* BaZnV2O7 (space group P21/c), electrons: r²SCAN + SOC (remark: The electrons are so heavy that they may hop rather than move in bands, which the calculation assumes) Seebeck coefficient S at T = 300 K and doping concentration 1e+18 cm⁻³ -749 uV/K, Seebeck coefficient S at T = 300 K and doping concentration 1e+19 cm⁻³ -551 uV/K, Seebeck coefficient S at T = 300 K and doping concentration 1e+20 cm⁻³ -353 uV/K, Seebeck coefficient S at T = 300 K and doping concentration 1e+21 cm⁻³ -156 uV/K
* InGaSnO5 (space group P2/m), holes: r²SCAN + SOC (remark: The holes are so heavy that they may hop rather than move in bands, which the calculation assumes) Seebeck coefficient S at T = 300 K and doping concentration 1e+18 cm⁻³ 778 uV/K, Seebeck coefficient S at T = 300 K and doping concentration 1e+19 cm⁻³ 579 uV/K, Seebeck coefficient S at T = 300 K and doping concentration 1e+20 cm⁻³ 382 uV/K, Seebeck coefficient S at T = 300 K and doping concentration 1e+21 cm⁻³ 192 uV/K
* SrAu2SnS4 (space group I222), holes: HSE06 + SOC Seebeck coefficient S at T = 300 K and doping concentration 1e+18 cm⁻³ 438 uV/K, Seebeck coefficient S at T = 300 K and doping concentration 1e+19 cm⁻³ 244 uV/K, Seebeck coefficient S at T = 300 K and doping concentration 1e+20 cm⁻³ 84 uV/K, Seebeck coefficient S at T = 300 K and doping concentration 1e+21 cm⁻³ 18 uV/K
* SrVO2(PO4) (space group P21/c), electrons: HSE06 + SOC (remark: The electrons are so heavy that they may hop rather than move in bands, which the calculation assumes) Seebeck coefficient S at T = 300 K and doping concentration 1e+18 cm⁻³ -720 uV/K, Seebeck coefficient S at T = 300 K and doping concentration 1e+19 cm⁻³ -522 uV/K, Seebeck coefficient S at T = 300 K and doping concentration 1e+20 cm⁻³ -324 uV/K, Seebeck coefficient S at T = 300 K and doping concentration 1e+21 cm⁻³ -132 uV/K
* ordered ZnSe0.5S0.5 (space group P-4m2), holes: HSE06 + SOC Seebeck coefficient S at T = 300 K and doping concentration 1e+18 cm⁻³ 475 uV/K, Seebeck coefficient S at T = 300 K and doping concentration 1e+19 cm⁻³ 289 uV/K, Seebeck coefficient S at T = 300 K and doping concentration 1e+20 cm⁻³ 143 uV/K, Seebeck coefficient S at T = 300 K and doping concentration 1e+21 cm⁻³ 52 uV/K
* BaAgAuGeSe4 (space group C2), holes: HSE06 + SOC Seebeck coefficient S at T = 300 K and doping concentration 1e+18 cm⁻³ 369 uV/K, Seebeck coefficient S at T = 300 K and doping concentration 1e+19 cm⁻³ 182 uV/K, Seebeck coefficient S at T = 300 K and doping concentration 1e+20 cm⁻³ 54 uV/K
* RbNaTiO3 (space group C2/c), electrons: HSE06 + SOC Seebeck coefficient S at T = 300 K and doping concentration 1e+18 cm⁻³ -590 uV/K, Seebeck coefficient S at T = 300 K and doping concentration 1e+19 cm⁻³ -393 uV/K, Seebeck coefficient S at T = 300 K and doping concentration 1e+20 cm⁻³ -207 uV/K, Seebeck coefficient S at T = 300 K and doping concentration 1e+21 cm⁻³ -76 uV/K
* La3PdGa5O14 (space group P321), electrons: r²SCAN + SOC (remark: The electrons are so heavy that they may hop rather than move in bands, which the calculation assumes) Seebeck coefficient S at T = 300 K and doping concentration 1e+18 cm⁻³ -752 uV/K, Seebeck coefficient S at T = 300 K and doping concentration 1e+19 cm⁻³ -554 uV/K, Seebeck coefficient S at T = 300 K and doping concentration 1e+20 cm⁻³ -355 uV/K, Seebeck coefficient S at T = 300 K and doping concentration 1e+21 cm⁻³ -154 uV/K
* Ba3Si2As4 (space group C2/c), electron transport: HSE06 + SOC Seebeck coefficient S at T = 300 K and doping concentration 1e+18 cm⁻³ -421 uV/K, Seebeck coefficient S at T = 300 K and doping concentration 1e+19 cm⁻³ -230 uV/K, Seebeck coefficient S at T = 300 K and doping concentration 1e+20 cm⁻³ -89 uV/K, Seebeck coefficient S at T = 300 K and doping concentration 1e+21 cm⁻³ -33 uV/K
* AuInO2 (space group R-3m), electron transport: HSE06 + SOC Seebeck coefficient S at T = 300 K and doping concentration 1e+18 cm⁻³ -387 uV/K, Seebeck coefficient S at T = 300 K and doping concentration 1e+19 cm⁻³ -198 uV/K, Seebeck coefficient S at T = 300 K and doping concentration 1e+20 cm⁻³ -61 uV/K
* Ag3Rh(PO4)2 (space group C2/m), holes: HSE06 + SOC Seebeck coefficient S at T = 300 K and doping concentration 1e+18 cm⁻³ 658 uV/K, Seebeck coefficient S at T = 300 K and doping concentration 1e+19 cm⁻³ 460 uV/K, Seebeck coefficient S at T = 300 K and doping concentration 1e+20 cm⁻³ 265 uV/K, Seebeck coefficient S at T = 300 K and doping concentration 1e+21 cm⁻³ 102 uV/K
* Sc3O3(PO4) (space group R3m), electron transport: r²SCAN + SOC Seebeck coefficient S at T = 300 K and doping concentration 1e+18 cm⁻³ -761 uV/K, Seebeck coefficient S at T = 300 K and doping concentration 1e+19 cm⁻³ -563 uV/K, Seebeck coefficient S at T = 300 K and doping concentration 1e+20 cm⁻³ -364 uV/K, Seebeck coefficient S at T = 300 K and doping concentration 1e+21 cm⁻³ -162 uV/K
* potassium periodate (KIO4) (space group I4_1/a), electron transport: r²SCAN + SOC Seebeck coefficient S at T = 300 K and doping concentration 1e+18 cm⁻³ -454 uV/K, Seebeck coefficient S at T = 300 K and doping concentration 1e+19 cm⁻³ -260 uV/K, Seebeck coefficient S at T = 300 K and doping concentration 1e+20 cm⁻³ -98 uV/K, Seebeck coefficient S at T = 300 K and doping concentration 1e+21 cm⁻³ -25 uV/K
* Ba2ZrSnO6 (space group Fm-3m), holes: r²SCAN + SOC Seebeck coefficient S at T = 300 K and doping concentration 1e+18 cm⁻³ 741 uV/K, Seebeck coefficient S at T = 300 K and doping concentration 1e+19 cm⁻³ 542 uV/K, Seebeck coefficient S at T = 300 K and doping concentration 1e+20 cm⁻³ 346 uV/K, Seebeck coefficient S at T = 300 K and doping concentration 1e+21 cm⁻³ 160 uV/K
* BaSr3Bi2O (space group I4mm), holes: HSE06 + SOC Seebeck coefficient S at T = 300 K and doping concentration 1e+18 cm⁻³ 376 uV/K, Seebeck coefficient S at T = 300 K and doping concentration 1e+19 cm⁻³ 189 uV/K, Seebeck coefficient S at T = 300 K and doping concentration 1e+20 cm⁻³ 43 uV/K
* SrTaF7 (space group P2_1/m), electron transport: r²SCAN + SOC (remark: The electrons are so heavy that they may hop rather than move in bands, which the calculation assumes) Seebeck coefficient S at T = 300 K and doping concentration 1e+18 cm⁻³ -799 uV/K, Seebeck coefficient S at T = 300 K and doping concentration 1e+19 cm⁻³ -600 uV/K, Seebeck coefficient S at T = 300 K and doping concentration 1e+20 cm⁻³ -402 uV/K, Seebeck coefficient S at T = 300 K and doping concentration 1e+21 cm⁻³ -201 uV/K
* potassium tetrabromozincate (K2ZnBr4) (space group P2_1/m), electron transport: HSE06 + SOC Seebeck coefficient S at T = 300 K and doping concentration 1e+18 cm⁻³ -366 uV/K, Seebeck coefficient S at T = 300 K and doping concentration 1e+19 cm⁻³ -180 uV/K, Seebeck coefficient S at T = 300 K and doping concentration 1e+20 cm⁻³ -53 uV/K
* LiCl·H2O (space group Cmcm), holes: r²SCAN + SOC Seebeck coefficient S at T = 300 K and doping concentration 1e+18 cm⁻³ 731 uV/K, Seebeck coefficient S at T = 300 K and doping concentration 1e+19 cm⁻³ 534 uV/K, Seebeck coefficient S at T = 300 K and doping concentration 1e+20 cm⁻³ 340 uV/K, Seebeck coefficient S at T = 300 K and doping concentration 1e+21 cm⁻³ 168 uV/K
* Sr2GeO4 (space group Fddd), electrons: HSE06 + SOC Seebeck coefficient S at T = 300 K and doping concentration 1e+18 cm⁻³ -377 uV/K, Seebeck coefficient S at T = 300 K and doping concentration 1e+19 cm⁻³ -189 uV/K, Seebeck coefficient S at T = 300 K and doping concentration 1e+20 cm⁻³ -57 uV/K
* Bi2Cu2O2SeS (space group P4mm), electrons: HSE06 + SOC Seebeck coefficient S at T = 300 K and doping concentration 1e+18 cm⁻³ -343 uV/K, Seebeck coefficient S at T = 300 K and doping concentration 1e+19 cm⁻³ -166 uV/K, Seebeck coefficient S at T = 300 K and doping concentration 1e+20 cm⁻³ -74 uV/K
* Ti2FePtSb2 (space group I-42d), electrons: r²SCAN + SOC (remark: The undoped crystal's own electrons and holes change the coefficient by 10 μV/K or more up to 10¹⁹ per cm³ at 900 K, and the second set's often at heavier doping and lower temperature too. Those values hang on the gap, and on giving electrons and holes the same relaxation time. HSE06 gives these bands a gap of 1.55 eV) Seebeck coefficient S at T = 300 K and doping concentration 1e+18 cm⁻³ -556 uV/K, Seebeck coefficient S at T = 300 K and doping concentration 1e+19 cm⁻³ -360 uV/K, Seebeck coefficient S at T = 300 K and doping concentration 1e+20 cm⁻³ -175 uV/K, Seebeck coefficient S at T = 300 K and doping concentration 1e+21 cm⁻³ -65 uV/K
* Sr2GaGeP (space group P2_1/m), holes: r²SCAN + SOC (remark: The undoped crystal's own electrons and holes change the coefficient by 10 μV/K or more up to 10¹⁸ per cm³ at 300 K, up to 10¹⁹ at 600 K and up to 10²⁰ at 900 K, and the second set's often at heavier doping and lower temperature too. Those values hang on the gap, and on giving electrons and holes the same relaxation time. r2SCAN usually makes a gap too narrow. HSE06 gives these bands a gap of 0.39 eV) Seebeck coefficient S at T = 300 K and doping concentration 1e+18 cm⁻³ 181 uV/K, Seebeck coefficient S at T = 300 K and doping concentration 1e+19 cm⁻³ 183 uV/K, Seebeck coefficient S at T = 300 K and doping concentration 1e+20 cm⁻³ 62 uV/K
* CuAlSnSe4 (space group I-4), electron transport: HSE06 + SOC Seebeck coefficient S at T = 300 K and doping concentration 1e+18 cm⁻³ -294 uV/K, Seebeck coefficient S at T = 300 K and doping concentration 1e+19 cm⁻³ -125 uV/K, Seebeck coefficient S at T = 300 K and doping concentration 1e+20 cm⁻³ -83 uV/K, Seebeck coefficient S at T = 300 K and doping concentration 1e+21 cm⁻³ -35 uV/K
* Sr2ScNbO6 (space group C2/m), holes: r²SCAN + SOC Seebeck coefficient S at T = 300 K and doping concentration 1e+18 cm⁻³ 719 uV/K, Seebeck coefficient S at T = 300 K and doping concentration 1e+19 cm⁻³ 521 uV/K, Seebeck coefficient S at T = 300 K and doping concentration 1e+20 cm⁻³ 327 uV/K, Seebeck coefficient S at T = 300 K and doping concentration 1e+21 cm⁻³ 157 uV/K